First-principles data

## gaseous MoCl3(OtBu), name: (tert-butoxo)trichloromolybdenum
G0W0@ωB97X-D3(BJ)//ωB97X-D3(BJ) results
remark: not checked against measurements
binding energy of occupied level 19, counted from the highest, with levels of like energy grouped: 16.9 eV
binding energy of occupied level 20, counted from the highest, with levels of like energy grouped: 19.2 eV
binding energy of occupied level 21, counted from the highest, with levels of like energy grouped: 23.2 eV
binding energy of occupied level 22, counted from the highest, with levels of like energy grouped: 24.4 eV
binding energy of occupied level 23, counted from the highest, with levels of like energy grouped: 24.8 eV
binding energy of occupied level 24, counted from the highest, with levels of like energy grouped: 25.6 eV